Simulation summary

Compound  Space group  Functional  Result
MgCu₂SiTe₄  I4̄2m, #121  r2SCAN  hole effective mass (harmonic mean over directions) 0.295 m0
BaEuAg₂Cu₂Ge₄  C222, #21  r2SCAN  V/N 20 Å³/atom